First-principles data

* amorphous Ga-Zn-O with Ga:Zn = 2:1, O atom (neighbours Ga at 1.82 Å (which has 4 O), Ga at 1.84 Å (3 O), Zn at 2.03 Å (4 O); 3.14 Å from the defect) at an O vacancy holding one H (charge 0; as H on metal; the missing O was bonded to 3 Ga; nearest metals Ga at 1.6 Å, Ga at 1.9 Å, Ga at 2.1 Å, Ga at 3.6 Å and Ga at 3.6 Å): r2SCAN meta-GGA (remark: a learned potential made the glass; this form is never the stable one in HSE06) N_s↑ − N_s↓ in the atom's PAW sphere 0.003 electrons, spin-up minus spin-down p occupancy of the atom's PAW sphere 0.046 electrons
* gas-phase ion-pair formation e⁻ + BMe2(O2CH) → BMe(O2CH)⁺ + CH3⁻ + e⁻: ωB97M-V//ωB97X-D3(BJ) (remark: not checked against measurements) thermochemical onset at 0 K 10.47 eV
* freestanding (100)-oriented tetragonal ZrO2 (P42/nmc) thin film with a thickness of 8 cation layers, Miller indices based on a 3.6 × 3.6 × 5.2 Å unit cell, relaxed in-plane lattice constants, areas taken before relaxation, unpassivated: one-shot HSE06 on r2SCAN+rVV10 orbitals and geometries (remark: not checked against measurements; the film left that phase as it relaxed, and what it became depends on the search) surface excess energy per unit area relative to the parent crystal, averaged over both sides 0.753 J m-2, energy difference E − E_m (m: bulk monoclinic P21/c phase) 316.6 meV per cation
* monoclinic HfO2(-111) hydroxylated to 2.3 bridged and 2.3 terminal OH groups/nm², F atom (bonded to Cl, and to Hf of the surface) of intact adsorbed ClF3, surface coverage 0.76 nm⁻²: r2SCAN ΔSCF on r2SCAN+rVV10 geometries (remark: not checked against measurements; partly dissociated, with a bond stretched by over 18%; at best metastable, as a reacted form is lower; less sure, as electrons probably drifted into a level that the hole pulls down) F 1s core-electron binding energy shift (ΔCEBE) from F attached to Cl by a bond of 1.71 Å in gaseous ClF3 -1.44 eV, final-state (screening) part of the F 1s shift (relative to F bonded to Cl in gaseous ClF3, 1.71 Å from its heavy neighbour) -2.34 eV